Task: estimate the HSE12 result for a ZnLiKTe2(100) slab [C2/m] (12.0 Å thick).
Answer: E_vac − E_VBM 4.81 eV